DFT results

Cd<sub>2</sub>OTe (110) surface [I-42d], 6.1 Å thick / PBEsol / conduction band minimum below the vacuum level: 4.35 eV
TeSe<sub>2</sub> [C2/m], two-dimensional (2D) nanosheet, 2-layer / rVV10 / conduction band minimum below the vacuum level: 4.42 eV
CsRbHOCl (010) surface [Cm], 6.5 Å thick / r²SCAN / conduction band minimum below the vacuum level: 1.40 eV
NbTeSeI<sub>2</sub> [C2/m], two-dimensional (2D) nanosheet, 2-layer / r2SCAN+D3(BJ) / conduction band minimum below the vacuum level: 4.01 eV